Calculated properties

- Ca6Pd5Sn (Immm): r²SCAN colour CIELAB (L*) 85, colour CIELAB (a*) -2, colour CIELAB (b*) 16, colour CIELAB (C*) 16
- monoclinic Ti2IrS6 (C2/m): r2SCAN+rVV10 colour CIELAB (L*) 66, colour CIELAB (a*) 1, colour CIELAB (b*) 0.00, colour CIELAB (C*) 1
- orthorhombic Cd2OSe (Cmc2_1): r²SCAN colour CIELAB (L*) 54, colour CIELAB (a*) 0.00, colour CIELAB (b*) -1, colour CIELAB (C*) 1
- orthorhombic La3RuPd2 (Cmmm): r²SCAN colour CIELAB (L*) 80, colour CIELAB (a*) 0.00, colour CIELAB (b*) 6, colour CIELAB (C*) 6
- tetragonal La2Au4GaSi3 (P-4m2): r²SCAN colour CIELAB (L*) 76, colour CIELAB (a*) -2, colour CIELAB (b*) -1, colour CIELAB (C*) 2
- SrIr2In9 (P6/mmm): r²SCAN colour CIELAB (L*) 83, colour CIELAB (a*) -1, colour CIELAB (b*) 2, colour CIELAB (C*) 2
- YPd2Au5 (Pbam): r²SCAN colour CIELAB (L*) 78, colour CIELAB (a*) 1, colour CIELAB (b*) 5, colour CIELAB (C*) 5
- orthorhombic Ti3Rh4Ga (Pmma): r²SCAN colour CIELAB (L*) 74, colour CIELAB (a*) 0.00, colour CIELAB (b*) -4, colour CIELAB (C*) 4